First-principles data

| formula | symmetry | system | method | remark | result |
|---|---|---|---|---|---|
| Rh deposition on a Rh(211) substrate by thermal ALD with sequential exposures to Rh(C5H5)(1,3-C4H6) and H2O | - | doses: 10 Pa for 2 s then 100 Pa for 10 s, with 5 s purges | a mean-field microkinetic model on optB88-vdW//rev-vdW-DF2 (worse than guessing on published processes) | this model missed its lab check; every site acts as a step edge in the model; the precursor already loosens a ligand as it lands; the model has no sink for the precursor's carbon, so any that stays limits growth | ALD window start temperature (temperature scan 50 to 400 °C) 225 °C |
| amorphous In-Ga-Zn oxide (In:Ga:Zn = 2:1:1) | - | In atom (with a share of the trapped electrons; neighbours O at 2.11, 2.22, 2.23 and 2.42 Å; nearest metal Zn at 2.56 Å; 2.94 Å from the defect) at an O vacancy holding one H (charge -1; as H on metal; the missing O was bonded to 2 In and 2 Zn; nearest metals Zn at 1.5 Å, Zn at 2.1 Å, In at 2.5 Å, In at 2.5 Å and In at 2.9 Å) | DFT (r2SCAN) | such values missed their lab check, which had only other elements; a learned potential made the glass; it may ionize in a larger cell; metals trap two of the electrons, and in HSE06 such forms are almost never as stable as charge +1; includes a lasting rearrangement of the glass | ¹¹⁵In quadrupole coupling C_Q (eQV_zz/h) 375 MHz; η (EFG) 0.56 |
| intermetallic NbIr | Pmma | r2SCAN structure, axes b < c < a | DFT (PBEsol) | - | Sharvin conductance per unit area through the (111) plane 1.01 ×10¹⁵ S/m² |
| scandium osmium boride Sc2Os5B4 | Pbam | r2SCAN structure, axes c < a < b | r2SCAN with spin–orbit coupling + Boltzmann transport with a constant mean free path | the same calculation in r2SCAN missed its lab check; so anisotropic that a polycrystal's value can lie far from the mean | normal Hall coefficient at 295 K (low field along a, negative for n-type conduction) 12.3 ×10⁻¹⁰ m³/C; ordinary Hall effect (OHE) coefficient in a weak b-axis magnetic field at 295 K (negative for electrons) -29.2 ×10⁻¹⁰ m³/C; low-field ordinary RH (295 K, H ∥ c) -9.16 ×10⁻¹⁰ m³/C; direction-averaged ordinary low-field Hall coefficient RH at 295 K (negative for electrons) -8.69 ×10⁻¹⁰ m³/C |
| solution-phase oxidation by HO2⁻ of the Si–Si linkage in Si(OH)2F–SiH3 (a cluster mimicking silicon, with water as solvent) | - | 3 further explicit waters, etchant at 1 mol/L, multistep oxidation | r2SCAN-D4/SMD//B3LYP-D4 | this method missed its lab check | G(reactant complex) − G(separated reactants) at 25 °C -30.4 kJ mol⁻¹; G(TS1) − G(separated reactants) for Si–O formation at 25 °C -4.0 kJ mol⁻¹; ΔGIM relative to the sum of the isolated reactants (adduct intermediate, T = 25 °C) -33.8 kJ mol⁻¹; ΔG(TS2) vs. separated reactants (Si–O formation, Si–Si and O–O scission, H transfer, 25 °C) -33.0 kJ mol⁻¹; product-complex free energy at 25 °C, referenced to the free reactants -562.4 kJ mol⁻¹ |
| Ta | Im-3m | - | RPBE on rescaled r2SCAN geometries | not checked against measurements | bulk Sharvin conductance per unit area in the [110] direction at 300 K 1.68 ×10¹⁵ S/m² |
| the gas-phase dissociative ionization e⁻ + SiFI2 → SiI2 + F⁺ + 2 e⁻ | - | - | B2GP-PLYP-D3(BJ)//ωB97X-D3(BJ) | not checked against measurements | minimum energy thermochemically required for the reaction at 0 K 22.07 eV |
| amorphous In-Ga-Zn oxide (In:Ga:Zn = 2:1:2) | - | Zn atom (bonded to 5 O at 1.95 to 2.18 Å), defect-free, quenched sample 2 | r2SCAN with semicore states | such values missed their lab check; a learned potential made the glass | QCC C_Q for Zn-67 6.0 MHz |